Simulation summary

Formula, Symmetry, Case, Theory, Remark, Result
CuIn₂Se₃Cl(010) slab, "Cm, no. 8", slab thickness = 6.1 Å, HSE06, -, theoretical E_g (direct) 1.884 eV
La₂Pt₃Sn, "P6₃/mmc, no. 194", "aluminum-for-tin substitution, on 1 of 6 sublattice sites", PBEsol, -, DOS within ~0.4 eV of E_F 0.716 states/eV per atom
BaZnGa₂Al, "I4̄m2, no. 119", "neutral aluminum on the zinc site, 25-atom cell, chemical potentials of the pure elements", MACE-MPA-0 (machine-learned potential), -, defect formation enthalpy ΔH_f -0.08 eV
Ga2Al6As5Sb3, Cm, "neutral As-on-Ga antisite (next to 2 As and 2 Sb), 32-atom cell", r2SCAN, -, theoretical E_gap (HOMO-LUMO) 0.044 eV
Ti2PdNi2, P4/mbm, -, EAM (force field), -, elastic stiffness coefficient c44 75.23 GPa; ν_H 0.374; polycrystalline P-wave velocity 4.865 km/s; aggregate shear-wave velocity V_S 2.180 km/s; Debye temperature (elastic) 297.5 K
BaCa₂Au₂(100) slab, "I4/mmm, no. 139", slab thickness = 4.8 Å, PBEsol, doubtful, DOS within ~0.2 eV of E_F 0.806 states/eV per atom
TaMo3Se7Te, P3m1, "neutral Te-on-Mo antisite (site 2 of 3), 36-atom cell, from the pure elements", rVV10, -, defect formation enthalpy ΔH_f 4.28 eV
In3S4, I41/amd, "Sn substituting for In (6-fold site), 1 in 12", HSE06, doubtful: this method may have relaxed the cell to another structure than the given one, substitution energy E_sub 0.11 eV
Ge₃C(112̄0) slab, "R3̄m, no. 166", slab thickness = 5.4 Å, r2SCAN, -, DOS within ~0.2 eV of E_F 0.127 states/eV per atom
Y₃Ru₂Ni, "P4/mmm, no. 123", -, PET-OMat-S (machine-learned potential), -, elastic stiffness coefficient c44 30.88 GPa; ν_H 0.325; polycrystalline P-wave velocity 4.491 km/s; aggregate shear-wave velocity V_S 2.287 km/s; Debye temperature (elastic) 283.1 K
Mn₂IrO₄, "Cmmm, no. 65", -, PBEsol, -, DOS within ~0.4 eV of E_F 0.283 states/eV per atom; spin polarization near E_F 62.29 %; maximum zone-centre phonon frequency ω_max of the modelled cell 533.7 cm⁻¹; largest atomic spin magnetic moment 3.795 Bohr magnetons
YScAsTe, "R3m, no. 160", -, SevenNet-0 (machine-learned potential), -, modulus of rigidity (Hill average) 28.13 GPa; isotropic Young's modulus in the Voigt–Reuss–Hill (VRH) scheme 73.46 GPa; elastic stiffness coefficient c11 99.03 GPa; elastic stiffness coefficient c12 43.92 GPa; elastic stiffness coefficient c13 44.40 GPa; elastic stiffness coefficient c33 103.8 GPa
Mn3CoSe4, P-43m, -, HSE06, not the ground state; doubtful: it includes the strain energy of another functional's geometry, heat of formation -0.81 eV/atom
Fe₃Pt₄PdNi₄, "Pm, no. 6", -, r2SCAN, -, DOS within ~0.4 eV of E_F 0.659 states/eV per atom; spin polarization near E_F -54.43 %; largest atomic spin magnetic moment 3.373 Bohr magnetons
Hf3SnS8, P2/m, "sheet, 2 layers", r2SCAN+D3(BJ), -, cleaving energy 0.34 J/m²
Y₆MnAs₂(101̄0) slab, "P6̄2m, no. 189", slab thickness = 20.2 Å, PBEsol, -, DOS within ~0.2 eV of E_F 0.882 states/eV per atom; spin polarization near E_F 12.52 %; largest atomic spin magnetic moment 2.082 Bohr magnetons